B2Li2S5 in Cmcm, bismuth substitutional on sulfur (Bi_S) (site 1 of 3), 1 in 30 | r²SCAN+D4 | computed E_LUMO − E_HOMO: 0.874 eV
intermetallic TaFe2Al in P4/mmm, tin substitutional on aluminum (Sn_Al), 1 in 8 | HSE06 hybrid DFT | computed E_LUMO − E_HOMO: 0.000 eV
barium tantalum oxide (Ba2Ta2O7) in C2/m, neutral oxygen monovacancy (V_O) (site 3 of 3), 33-atom cell | DD-RSH-CAM | computed E_LUMO − E_HOMO: 4.006 eV
SrMg2F6 in P-31m, Cu substituting for Mg, 1 in 6 | r2SCAN meta-GGA | computed E_LUMO − E_HOMO: 1.168 eV
LiLa2FeO6 in R-3, In substituting for Fe, 1 in 4 | SCAN0 (remark: not the ground state) | computed E_LUMO − E_HOMO: 1.542 eV | net spin magnetization integrated over the cell: 11 μB | maximum local spin moment: 2.919 μB
wurtzite-derived Mg2N3P, niobium substitutional on magnesium (Nb_Mg), 1 in 12 | HISS | computed E_LUMO − E_HOMO: 2.142 eV | net spin magnetization integrated over the cell: 3 μB | maximum local spin moment: 1.508 μB
Ag2FeSiS4 in Pc, In substituting for Si, 1 in 4 | PBE0 | computed E_LUMO − E_HOMO: 2.204 eV | net spin magnetization integrated over the cell: 17 μB | maximum local spin moment: 3.872 μB
zinc molybdenum oxide (Zn3Mo2O9) in P21/m, copper substitutional on zinc (Cu_Zn) (site 3 of 3), 1 in 6 | B1WC | computed E_LUMO − E_HOMO: 2.834 eV | net spin magnetization integrated over the cell: 1 μB | maximum local spin moment: 0.715 μB
ordered In0.5Ga0.5As0.375Sb0.625 in Pmm2, selenium substitutional on antimony (Se_Sb) (site 2 of 5), 1 in 10 | HSE06 hybrid DFT | computed E_LUMO − E_HOMO: 0.000 eV
Al3B5P5As3 in P3m1, Se substituting for P (site 1 of 5), 1 in 15 | HSE06 hybrid DFT | computed E_LUMO − E_HOMO: 0.000 eV
Ge9Si2Sn in Cm, neutral germanium monovacancy (V_Ge) (site 5 of 9), 36-atom cell | r2SCAN meta-GGA | computed E_LUMO − E_HOMO: 0.000 eV
InS3Si in P-31m, antimony substitutional on silicon (Sb_Si), 1 in 6 | CAM-B3LYP | computed E_LUMO − E_HOMO: 2.846 eV | net spin magnetization integrated over the cell: 1 μB | maximum local spin moment: 0.177 μB